## VTiSi2 (#31)
PBEsol results
remark: without LO-TO splitting
maximum zone-center phonon frequency (no LO-TO splitting): 480 cm-1